First-principles data

At the r²SCAN level, Ge3C [P3m1] (-1.6% biaxial strain in the (0001) plane) shows a density of states within about 0.2 eV of the Fermi level of 0.154 states/eV per atom, an energy relative to the unstrained cell of 6.355 meV/atom and a mean in-plane stress, positive in tension of -3.589 GPa.
According to PET-OMAD-S+D3(BJ) (machine-learned potential), orthorhombic Al6As6GaP [Imm2] has an elastic Debye temperature of 367.3 K.